First-principles data

AgPtCuAl5 [P4mm, tetragonal], under uniaxial strain of +1.5% in the [001] direction / PBEsol / density of states within about 0.2 eV of the Fermi level: 0.296 states/eV per atom / energy relative to the unstrained cell: 1.499 meV/atom / uniaxial stress, positive in tension: 2.025 GPa